| Formula | Space group | Case | Theory | Remark | Result |
|---|---|---|---|---|---|
| wolframite-type indium orthoniobate | - | La incorporated on the Nb sublattice (La_Nb), 1 out of 4 | r²SCAN+D3(BJ)-ATM | - | cell spin magnetic moment 2 μB; maximum atom-resolved spin moment 0.394 μB |
| B1 burnt lime | - | Sc incorporated on the Ca sublattice (Sc_Ca), 1 out of 16 | PBEsol | doubtful: the moment doesn't fit the electron count, so bands are partly filled on this k-mesh | cell spin magnetic moment 0.778 μB; maximum atom-resolved spin moment 0.110 μB |
| F3O3Rb3W | R3 | N incorporated on the O sublattice (N_O), 1 out of 9 | r2SCAN | - | cell spin magnetic moment 1 μB |
| O4VW | P-42_1m | Nb incorporated on the W sublattice (Nb_W), 12.5% Nb substitution | r2SCAN | doubtful: the cells may be in different spin or electronic states, so their differences needn't come from the stated change | cell spin magnetic moment 23 μB |